DFT results

Within PET-MAD-S 1.6 (machine-learned potential), CuSiP2 in I-42d, No. 122 is found to have a G_H of 26.11 GPa, an isotropic Young's modulus in the Voigt–Reuss–Hill (VRH) scheme of 71.63 GPa, an elastic stiffness coefficient c11 of 112.9 GPa, an elastic stiffness coefficient c12 of 92.47 GPa, an elastic stiffness coefficient c13 of 75.77 GPa and an elastic stiffness coefficient c33 of 123.2 GPa. Ag3AuTeSe in R3 (+0.8% biaxial strain in the (0001) plane) was studied in PET-MAD-S 1.6 (machine-learned potential) (remark: without LO-TO splitting), where its highest Γ-point phonon frequency equals 196 1/cm.